{"compound": "SiO2(101) (α-cristobalite, 4.9 single silanols/nm²)", "system": "reaction O-H* + SiH3(NEt2) → O-SiH3* + HNEt2 (first ligand exchange), 1.63 nm² surface cell", "method": "r²SCAN+rVV10", "E_HOMO − E_vac of the slab before the reaction step [eV]": -8.31, "E_LUMO − E_vac of the slab before reaction [eV]": -1.59, "Δμ⊥ per cell (TS minus unreacted surface, positive toward vacuum) [e Å]": 0.77}